DFT results

With r²SCAN, we obtain for SrSO4 (P6422) a phonon cut-off frequency ν_max of 1216 1/cm, a highest Γ-point LO phonon wavenumber of 1216 1/cm, a DOS-weighted average phonon frequency ωav of 472 1/cm, a θD (from mean phonon frequency) of 905 K, a largest gap in the phonon spectrum of 337 1/cm and a zero-point energy correction of 87.7 meV atom⁻¹.